Computed values

| Crystal | Symmetry | System | Functional | Remark | Result |
|---|---|---|---|---|---|
| PdNi2InSb | #156 | - | HSE | - | average volume per atom 16 A^3/atom |
| Si2CGe | #115 | -1% uniaxial strain along [100] | GFN1-xTB (tight binding) | - | ΔE vs. the undeformed cell 1.093 meV per atom; uniaxial tensile stress (negative in compression) -2.059 GPa |
| TaRuRh2 | #123 | - | RPA@PBEsol | doubtful: it includes the strain energy of another functional's geometry | E_f -0.5 eV atom⁻¹ |
| ordered Ba0.5Sr0.5Zn2 | #71 | - | r2SCAN+rVV10 | - | average DOS within approximately ±0.2 eV of the Fermi level 0.716 states/eV per atom |
| InGa3As2Sb2 | #38 | at 6 GPa | HSE | - | calculated lowest direct band-gap energy E_dir 0.489 eV |
| MgNi2Ga | #123 | - | SOGGA | - | minimum optical phonon frequency ω_min at the Γ point (imaginary modes negative) 144.0 1/cm |
| Ba2P2O7 | #12 | on the lattice of Sr2P2O7 | r²SCAN | without LO-TO splitting | ω_max(Γ) 1138 1/cm |
| Ta2NbRu6Pt3 | #12 | - | GGA-PBEsol | - | average DOS within approximately ±0.4 eV of the Fermi level 0.729 states/eV per atom; G_Hill 177.1 GPa; polycrystalline Young's modulus (Hill) 445.6 GPa; highest phonon frequency at q = 0 for the cell used in the calculation 237.1 1/cm; mixing energy relative to NbRu2Pt and TaRu2Pt in the P4/mmm structure -0.001 meV per atom; polycrystalline Poisson's ratio ν (Hill average) 0.258 |